| Crystal | Symmetry | Case | Functional | Remark | Result |
|---|---|---|---|---|---|
| Zn3Al | P4/mmm | - | r²SCAN+D3(BJ) | doubtful | mean Fermi velocity 12.05 10⁵ m/s |
| mercury polonide (HgPo) | P3121 | (10-10) facet, d_slab = 5.3 Å | GGA-PBEsol | - | calculated smallest direct gap 0.601 eV |
| TiMo5PtAl | Pmm2 | - | r²SCAN-L | - | volume 15.5 Å³ per atom |
| BaMg3Ga2 | C2/m | (110) facet, d_slab = 8.8 Å | r²SCAN+SOC | doubtful: it includes the strain energy of another functional's geometry | surface energy 0.87 J/m² |
| Zr5Al2Sb | Fmmm | neutral zirconium monovacancy (V_Zr) (14-fold site), 32-atom cell, chemical potentials of the pure elements | GGA-PBEsol | - | defect formation energy 2.71 eV |
| Cs2Ge3Te5 | C2/m | - | LDA | - | calculated gap between filled and empty levels 0.000 eV |
| AuInTe2 | P21 | (100) facet, d_slab = 13.7 Å | PET-MAD-S 1.6+D3(BJ) (machine-learned potential) | - | surface energy 0.24 J/m² |
| Sc4AuAg2In | R-3m | neutral gold-on-scandium antisite (Au_Sc) (14-fold site), simulation box of 32 atoms | HSE06 | - | density of states within about 0.4 eV of the Fermi level 0.480 states/eV per atom |
| Zr3W3N4 | C2 | (100) facet, d_slab = 11.8 Å | HSE06 | - | work function 3.25 eV |
| CrMoAs2 | Pmc21 | (110) facet, d_slab = 11.6 Å | GGA-PBEsol | - | surface energy 1.47 J/m² |
| Mg14CuAl | P-6m2 | neutral aluminum self-interstitial (Al_i), 48-atom cell, chemical potentials of the pure elements | GGA-PBEsol | doubtful: a reported test of magnetic order or of stability may not show what is said of it | defect formation energy 0.25 eV |
| HfMoN | P4/nmm | - | HSE06 | - | density of states within about 0.4 eV of the Fermi level 0.298 states/eV per atom |
| CuS2C2O6F6 | P-1 | - | vdW-DF2 | - | net moment 0.06 μB per atom |
| VGa2O4 | Imma | - | r²SCAN | - | lattice constant a 5.734 Å; lattice constant b 6.031 Å; lattice constant c 8.429 Å |
| RbSc5Te4Se4 | Cm | - | PET-OMat-S (machine-learned potential) | - | shear modulus (Hill average) 17.83 GPa; Young's modulus (Hill average) 45.35 GPa; highest zone-centre vibration of the computed cell 273.8 cm⁻¹; energy of mixing from RbSc5Te8 and RbSc5Se8 in the C2/m structure 11.10 meV/atom; Poisson's ratio (Hill average) 0.272; longitudinal speed of sound in a polycrystal 3.521 km/s |
| Ge2Si2C | Imm2 | - | GGA-PBEsol | - | energy of formation 0.38 eV per atom |
| TiMoS4 | Cm | sheet, 1 layer | r²SCAN+D3(BJ) | - | ionization potential 6.38 eV |
| NbWMo | I4mm | - | GGA-PBEsol | - | energy of formation -0.09 eV per atom |
| MgSiPAs | I212121 | substitutional selenium on the arsenic site (Se_As), sublattice concentration 1/10 | TM | doubtful: it includes the strain energy of another functional's geometry | substitution energy 0.35 eV |
| germanium ditelluride (GeTe2) | C2/c | - | HSE06 | - | calculated smallest direct gap 0.829 eV |
| RaCd2P2 | P-3m1 | (11-20) surface, 6.6 Å film | BEEF-vdW | - | electron affinity 3.57 eV |
| CoPdCuSn | P3m1 | substitutional aluminum on the cobalt site (Al_Co), sublattice concentration 1/9 | r²SCAN | - | density of states within about 0.4 eV of the Fermi level 0.749 states/eV per atom |
| D022 TaNi3 | - | (100) facet, d_slab = 5.4 Å | LDA | - | density of states within about 0.2 eV of the Fermi level 1.099 states/eV per atom |
| Ba2RuFeO6 | Fm-3m | F substituting for O, 1 in 24 | GGA-PBEsol | not the ground state; doubtful | substitution energy -1.78 eV |